{"formula": "orthorhombic ZnBa2As2", "sg": "Ibam, #72", "case": "temperature: 300, doping: 20", "xc": "scattering in proportion to the density of states in r²SCAN with spin-orbit coupling", "Seebeck coefficient at 300 K and an electron concentration of 10²⁰ cm⁻³ with a scattering rate proportional to the density of states [uV/K]": -25, "Seebeck coefficient at 300 K and a hole concentration of 10²⁰ cm⁻³ (scattering rate proportional to the DOS) [uV/K]": 161}